Within r2SCAN, BeMgSi (space group F-43m) is found to have a crystal density of 2.27 g cm⁻³, a formation energy ΔE$_{cp}$ relative to the most competing phases of 157 meV atom⁻¹, a cohesive energy E$_c$ of 3.34 eV atom⁻¹ and a D(E$_F$) of 0.10 per eV per atom. Within r2SCAN, AlBe$_2$CuFe$_2$ (space group P4/mmm) (no spin) is found to have a crystal density of 6.11 g cm⁻³, a cohesive energy E$_c$ of 4.04 eV atom⁻¹ and a D(E$_F$) of 1.057 per eV per atom. Within r2SCAN, InZnGeN$_3$ (space group Pna2$_1$) is found to have a crystal density of 6.43 g cm⁻³, a formation energy ΔE$_{cp}$ relative to the most competing phases of 36 meV atom⁻¹ and a cohesive energy E$_c$ of 3.91 eV atom⁻¹. Ta$_2$SiO$_7$ (space group C2/c) was studied in r2SCAN+rVV10, where its crystal density equals 6.99 g cm⁻³, its formation energy ΔE$_{cp}$ relative to the most competing phases equals 36 meV atom⁻¹ and its cohesive energy E$_c$ equals 7.22 eV atom⁻¹.